According to PBEsol on rescaled r²SCAN geometries, the Ru-O complex (substitutional Ru and off-center substitutional O on two Ni sites) in NiAl in Pm-3m, no. 221 (CsCl prototype, 108-site cell, d_pair = 4.91 Å, d_sites = 4.05 Å, no host atom neighboring both defects, O adjacent to 4 Al + 1 Ni) (remark: not checked against measurements; may include binding to the vacancy beside O) has a binding energy (positive if they attract) of 0.049 eV.